{"compound": "Ga2O3 in the amorphous state", "system": "O atom (bonded to 3 Ga; 2.86 Å from the defect) at interstitial H (charge -1; as a hydroxyl; nearest metals Ga at 2.4 Å, Ga at 2.6 Å, Ga at 3.0 Å, Ga at 3.4 Å and Ga at 3.4 Å)", "method": "r²SCAN", "remark": "not checked against measurements; a learned potential made the glass; metals trap two of the electrons; includes a lasting rearrangement of the glass; without the cell's charged background, about 0.2 eV higher per unit of positive charge; with the core hole its sign may differ", "initial-state ΔBE(O 1s) vs. the O mean in the defect-free film [eV]": 0.21, "initial-state ΔBE(O 1s) vs. the same atom without the defect [eV]": -0.22}